Computed values

Within r2SCAN on HSE06 geometries, a Si substitutional on Ga adjacent to a Mn substitutional on Ga in gallium nitride GaN (charge +1, spin 2, about Cs symmetry, nucleus: Mn with 4 N at 1.94 to 2.09 Å, part of the defect and with the most spin) (remark: transition-metal guests' couplings missed their lab check; the orbital term is left out, and may be large) is found to have an isotropic part of the manganese-55 hyperfine interaction of -66.2 MHz and a ⁵⁵Mn anisotropic hyperfine coupling b (A∥ = a + 2b) of 19.6 MHz.